clean ruthenium (0001) surface, reaction FC6H4NH2 → C6H5FN* + H* (by N-H scission), 1.01 nm² supercell by rev-vdW-DF2//r²SCAN+rVV10 (remark: not checked against measurements) → reaction energy before product desorption, relative to the separated reactants, with the surface annealed -2.83 eV
the reaction Mo(CO)2* → Mo(CO)* + CO* on Mo(321) precovered with 10.8 N per nm², 1.11 nm² cell by rev-vdW-DF2 (remark: this method puts whole depositions too far uphill; the surface itself rearranges; the layer rearranges into a higher form than its reference, and a lower one may exist; the layer rearranges into a lower form than its reference; the layer has a lower arrangement that the search missed; the search may have missed a lower arrangement of the layer) → ΔrE for separately adsorbed species -0.60 eV